Compound & Space group & Case & Theory & Remark & Result \\
\hline
NaAg3S2 & Fd-3m & Ni substituting for Ag, 1 in 12 & GGA-PBEsol & doubtful & computed width of the largest electronic gap close to E$_{F}$ 0.648 eV \\
CsNa$_{2}$As & Pmmn, No. 59 & Cd substitutional on Na (CdNa), sublattice concentration 1/16 & BLYP & doubtful & net μ$_{spin}$ per cell 0.000 μB; maximum local spin moment 0.000 μB \\
Hf$_{5}$ZrN$_{6}$ & R32, No. 155 & - & HSE12s & - & average DOS within approximately ±0.4 eV of the Fermi level 0.208 states/eV per atom \\
alpha-neptunium & - & (001) slab, film thickness 3.5 Å & HSE & doubtful: it includes the strain energy of another functional's geometry & surface energy per unit area 2.1 J/m² \\
Be2SSe & I-42d & Br substituting for S, 1 in 8 & HSE & - & computed width of the largest electronic gap close to E$_{F}$ 3.163 eV; computed HOMO-LUMO gap 0.000 eV \\
PdNi$_{7}$Ge$_{2}$Si$_{6}$ & Pm, No. 6 & - & vdW-DF2 & - & average DOS within approximately ±0.4 eV of the Fermi level 0.300 states/eV per atom \\
TaPdZn2 & P4/mmm & (110) surface, 10.1 Å film & HSE & - & vacuum work function 4.5 eV \\
Al4SnSiTe2 & I-4 & - & MS2 & doubtful: it includes the strain energy of another functional's geometry & formation energy -0.2 eV atom⁻¹ \\